Compound	Space group	System	measured	Theory	Remark	Result
HfZrCN	P2_1/m, No. 11	(010) slab, 8.1 Å thick film	-	GGA-PBEsol	-	work function 3.24 eV
ZrSSe	P-3m1, No. 164	freestanding sheet, 4 ML	-	r²SCAN	-	electron affinity 5.30 eV
AlIn3S6	R3	-	-	GGA-PBEsol	-	hole mass (harmonic mean over directions) 0.670 m_e; shear modulus (Hill average) 30.47 GPa; Young's modulus (Hill average) 81.60 GPa; highest zone-centre vibration of the computed cell 352.9 cm⁻¹; energy of mixing from Al2S3 and In2S3 in the R-3c structure 11.78 meV/atom; Poisson's ratio (Hill average) 0.339
WMoS3Se	Cm, No. 8	freestanding sheet, 1L nanosheet	-	vdW-DF-cx	doubtful	electron affinity 4.11 eV
ordered Si0.5Ge2.5N4	Pm, No. 6	neutral N-site vacancy (VN) (site 7 of 8), simulation box of 28 atoms	-	GGA-PBEsol	-	mean outward shift of the defect site's first shell of neighbours -0.073 Å; largest shift of a host atom 0.280 Å
HfTiGe2Si2	C2, No. 5	(100) slab, 8.7 Å thick film	-	GGA-PBE	-	work function 4.08 eV
Zn5S2Se2Te	Imm2, No. 44	(100) slab, 4.0 Å thick film	-	GGA-PBEsol	-	ionization potential 5.17 eV
MnNiZn2 intermetallic	P4/mmm, No. 123	(110) slab, 7.4 Å thick film	-	GGA-PBE	-	density of states within about 0.2 eV of the Fermi level 0.672 states/eV per atom; spin polarisation near the Fermi level -27.08 %; largest spin moment on one atom 3.112 μB
W	Im-3m	(111) surface, 6.4 Å film	work function = 4.6 eV ((111) face, clean substrate before CO adsorption)	GGA-PBE	-	work function 4.08 eV
ScTaFe intermetallic	Fmmm, No. 69	-	-	MACE-MPA-0 (machine-learned potential)	without LO-TO splitting	highest zone-center phonon frequency 226 cm⁻¹
HfTiS4	Pc	(010) surface, 6.2 Å film	-	GGA-PBE	-	ionization potential 6.61 eV
InGaSe2	-	Zn substituting for In in a sheet, 1 in 9	-	HSE	doubtful	electron affinity 5.71 eV
Mn3Pt intermetallic	P6_3/mmc, No. 194	-	-	r²SCAN	-	formation energy 0.14 eV per atom
TaW2Si6	Fmmm	(001) surface, 20.7 Å film	-	LDA	-	work function 4.56 eV
PTaC2	R3m, No. 160	(11-20) slab, 15.2 Å thick film	-	GGA-PBE	doubtful: it includes the strain energy of another functional's geometry	surface energy 0.64 J/m²
molybdenum mononitride	P6_3/mmc, No. 194	neutral Mo-site vacancy (VMo) (site 1 of 2), simulation box of 32 atoms	-	LDA	-	density of states within about 0.4 eV of the Fermi level 0.409 states/eV per atom
copper	-	(001) slab, approx. thickness 11 Å, Ni instead of the outermost Cu	-	LDA	doubtful	density of states within about 0.2 eV of the Fermi level 1.137 states/eV per atom
Bi4SbAs3	R3m	-	-	PW91	doubtful: it includes the strain energy of another functional's geometry	energy of mixing from BiSb and BiAs in the R3m structure 21.92 meV/atom
Al3BAs4	P3m1, No. 156	O-on-As substitution (OAs) (site 4 of 4), 1/16 substitution	-	PBE+D3(BJ)	doubtful: it includes the strain energy of another functional's geometry	substitution energy -2.06 eV
InGaS3	R32	-	-	AM05	doubtful: it includes the strain energy of another functional's geometry	formation energy -0.47 eV per atom
vanadium chromium oxide VCr2O6	P4_2/mnm, No. 136	-	-	LDA+U	-	largest spin moment on one atom 2.525 μB
In3GaP2As2	Cm, No. 8	(010) slab, 8.3 Å thick film	-	MS2	-	electron affinity 3.93 eV
Co2NiSi6	P-3m1	(10-10) surface, 6.5 Å film	-	GGA-PBEsol	-	work function 4.91 eV
GeHfN2O	Cm	-	-	MACE-MPA-0+D3(BJ) (machine-learned potential)	-	elastic Debye temperature 348.9 K